At the HSE06 level, a Ni interstitial (Ni_i) in luzonite Ga3AlAs4 (space group P-43m) (chemically ordered alloy) shows a shortest Ni–As bond length, q = +1 of 2.34 angstrom.